Computed values

When Nb1 S1 Se1 (No. 160) is calculated with r2SCAN+rVV10 shifted to the HSE06 gap, the zero-frequency electronic refractive index is 4.46, the high-frequency dielectric constant is 19.9, the real part of the complex refractive index at 589 nm is 2.95, the birefringence Δn at long wavelengths is 1.860, the double refraction for 589 nm light is 0.577 and the direct optical absorption onset E_onset at 1 μm⁻¹ is 0.70 eV.

When IrAuSn2 (P-3m1) is calculated with DFT-r2SCAN (remark: metallic, and in good metals electrons carry most of the heat), the Wiedemann–Franz electronic thermal conductivity at room temperature is 56 W m-1 K-1, the Pugh's ratio B/G is 3.03, the P-wave velocity VP is 3.78 km s⁻¹, the transverse sound velocity is 1.81 km s⁻¹, the mean sound speed is 2.03 km s⁻¹, the TD is 219 K and the κL,min is 0.54 W m-1 K-1.

We ran DFT-r2SCAN on Au2 In3 La1 (No. 12) and found that its bare conduction-electron plasma energy Ep is 3.35 eV, its smallest principal value of unscreened ħω_p is 2.44 eV, its energy of the lowest-lying plasmon is 11.84 eV, its −ε1/ε2 at 633 nm is 0.45, its solar absorptivity of the opaque material is 34 % and its luminous transmittance of a 10 nm thick film is 20 %.

We ran DFT-r2SCAN on Al2 Au1 Cu1 Se4 (No. 121) and found that its elastic modulus c11 is 91.6 GPa, its elastic modulus c12 is 63.0 GPa, its elastic modulus c13 is 58.4 GPa, its elastic modulus c33 is 89.3 GPa, its elastic modulus c44 is 16.0 GPa and its elastic modulus c66 is 31.4 GPa.

When CsYMnSe3 (Cmcm) is calculated with r2SCAN+rVV10, the average QTAIM atomic volume of Cs is 37.8 Å^3, the average QTAIM atomic volume of Y is 15.1 Å^3, the average QTAIM atomic volume of Mn is 14.3 Å^3 and the average QTAIM atomic volume of Se is 38.0 Å^3.

We ran DFT-r2SCAN on Ca2 Cu3 Ge4 Ir1 (No. 115) and found that its number of 5d electrons per iridium atom in filled states is 8.2, its occupied Ir 5d band center relative to the Fermi level is -3.09 eV, its number of 3d electrons per copper atom in filled states is 9.7, its occupied Cu 3d band center relative to the Fermi level is -3.65 eV, its number of 4s electrons per germanium atom in filled states is 1.6 and its occupied Ge 4s band center relative to the Fermi level is -8.95 eV.

We ran DFT-r2SCAN on CaYPtSi3 (Imm2) and found that its bare conduction-electron plasma energy Ep is 3.77 eV, its smallest principal value of unscreened ħω_p is 3.55 eV, its energy of the lowest-lying plasmon is 14.36 eV, its solar absorptivity of the opaque material is 49 %, its luminous transmittance of a 10 nm thick film is 33 % and its width of the energy range where the principal components of Re ε differ in sign is 0.00 eV.

We ran DFT-r2SCAN on Co1 Ga4 Pt1 Sc2 (No. 38) and found that its number of 3d electrons per scandium atom in filled states is 1.8, its occupied Sc 3d band center relative to the Fermi level is -2.06 eV, its number of 3d electrons per cobalt atom in filled states is 8.0, its occupied Co 3d band center relative to the Fermi level is -1.41 eV, its number of 5d electrons per platinum atom in filled states is 8.9 and its occupied Pt 5d band center relative to the Fermi level is -4.09 eV.

We ran DFT-r2SCAN on Mg1 Ru2 Y3 (No. 123) and found that its Mg-site Vzz is -0.05 ×10²¹ V/m², its η of the EFG at Mg is 0.00, its magnitude of CQ(Mg) is 0.259 MHz, its max. NQR freq. (Mg) is 0.078 MHz, its Ru-site Vzz is 2.11 ×10²¹ V/m² and its η of the EFG at Ru is 0.00.

We ran DFT-r2SCAN on Co2 H6 Pa1 V1 (No. 166) and found that its volume is 7.8 Å3/atom.

When H12 K2 N6 Sn1 (No. 148) is calculated with DFT-r2SCAN, the pressure coefficient of the band gap dE_g/dP is 162 meV/GPa, the computed band gap volume deformation potential is -1.98 eV, the computed aV (lowest direct gap) is -1.98 eV and the bulk modulus of elasticity is 12.2 GPa.

We ran r2SCAN+rVV10 on C21H24O11 (No. 1) and found that its ΔE_hull is 222 meV atom⁻¹, its cohesive energy is 4.87 eV/atom and its calculated density is 1.42 g/cc.

When CeFeBr6 (P-31m) is calculated with r2SCAN+U+rVV10, the density of states effective mass for electrons is 20 m₀, the 300 K effective density of conduction-band states NC is 2.2e+21 cm^-3, the CB1–CB2 separation within the CBM spin channel is 0.04 eV, the mh* is 11 m₀, the mdh* is 11 m₀ and the valence-band effective DOS at room temperature is 9.1e+20 cm^-3.

We ran DFT-r2SCAN on ordered Mg2.5Zn0.5In2 (No. 123) and found that its Zn 3d contribution to N(EF) in states per eV per Zn atom is 0.005, its In 5s contribution to N(EF) in states per eV per In atom is 0.095 and its In 5p contribution to N(EF) in states per eV per In atom is 0.39.

We ran r2SCAN+rVV10 on Ag1 Cl6 Pu1 Rb1 (No. 163) and found that its density of states effective mass for electrons is 15 m₀, its 300 K effective density of conduction-band states NC is 1.4e+21 cm^-3, its CB1–CB2 separation within the CBM spin channel is 0.00 eV, its separation between Ec↑ and Ec↓ is 1.08 eV, its mh* is 16 m₀ and its mdh* is 8.8 m₀.

When Au1 Sb5 Ti10 (No. 97) is calculated with DFT-r2SCAN, the average net Bader charge per Ti atom is 0.99 e, the average net Bader charge per Au atom is -1.96 e and the average net Bader charge per Sb atom is -1.60 e.